We ran r2SCAN meta-GGA on a Zn atom (bonded to 4 O; 2.94 Å from the defect) at an O vacancy holding one H (charge -1; as H on metal; the missing O was bonded to 1 In and 2 Ga; nearest metals Ga at 1.6 Å, Ga at 1.8 Å, In at 2.3 Å, Zn at 3.2 Å and Zn at 3.2 Å) in amorphous InGaZnO$_4$ with a low mass density of 4.75 g cm⁻³ (remark: such values missed their lab check; a learned potential made the glass; metals trap two of the electrons, and in HSE06 such forms are almost never as stable as charge +1; the sign means little, as η is near 1) and found that its C_Q (e²qQ/h) of ⁶⁷Zn is -26.8 MHz and its asymmetry η$_Q$ of the quadrupole coupling tensor is 1.